compound; space group; case; functional; result
KInBa2Br6; #146; -; PET-OMAD-S (machine-learned potential); "shear modulus (Hill average) 3.12 GPa; Young's modulus (Hill average) 8.72 GPa; elastic constant C11 23.77 GPa; elastic constant C12 17.26 GPa; elastic constant C13 12.50 GPa; elastic constant C33 12.19 GPa"
Ag2PdO2; #71; (010) in-plane biaxial strain of -1%; PET-MAD-S 1.6 (machine-learned potential); lowest optical phonon at the zone centre (negative if imaginary) 29.70 cm⁻¹